Calculated properties

| formula | case | theory | remark | principal ⁷⁵As hyperfine value (smallest in size) [MHz] | principal ⁷⁵As hyperfine value (middle in size) [MHz] | principal ⁷⁵As hyperfine value (largest in size) [MHz] |
|---|---|---|---|---|---|---|
| gallium arsenide | arsenic–gallium divacancy (Va_{As}–Va_{Ga}), charge +1, spin 1/2, about Cs symmetry, nucleus: As with 3 Ga at 2.41 to 2.44 Å, 3.63 Å from the atom with the most spin, mean of 2 alike | hybrid DFT (HSE06) | sensitive to the k-mesh; the isotropic part lacks core polarization; in a test radical the isotropic part was over 25% off the all-electron value | 113 | 115 | 166 |